Computed values

RhPt in R-3m, (01-12) surface by r2SCAN -> surface energy 1.92 J/m²
Pt₄SeS₃(103) slab in #115 by r2SCAN (remark: may be polar) -> surface energy 0.99 J/m²
Ir₂AlSb₃Te₂(101) slab in #7 by r2SCAN -> surface energy 0.92 J/m²
sodium barium niobium oxide (NaBaNb₂O₆) in #225, (210) surface plane by r2SCAN -> surface energy 1.43 J/m²
SrNbO3 in Pnma, (101) surface by r2SCAN -> surface energy 1.40 J/m²
Zr₅Pt₂Au₃In₃Sn₂(031) slab in #44 by r2SCAN (remark: may be polar) -> surface energy 1.72 J/m²
silver tantalum sulfide (Ag₃TaS₄) in #121, (101) surface plane by r2SCAN+rVV10 (remark: perhaps lowered by a distortion) -> surface energy 0.34 J/m²
Ca₆La₆ScGa₆Al₆Hf₆SbO₄₈(001) slab in #1 by r2SCAN -> surface energy 1.38 J/m²
intermetallic TiTaRe₂(112̄0) slab in #166 by r2SCAN -> surface energy 3.27 J/m²
potassium silver aluminum oxide (K₃AgAl₄O₈) in #4, (201) surface plane by r2SCAN+rVV10 (remark: may be polar) -> surface energy 1.18 J/m²
titanium nickel antimonide (TiNiSb) in #186, (101̄5) surface plane, nonmagnetic calculation by r2SCAN+rVV10 -> surface energy 1.58 J/m²
barium carbide (Ba₂C₃) in #220, (111) surface plane by r2SCAN -> surface energy 0.60 J/m²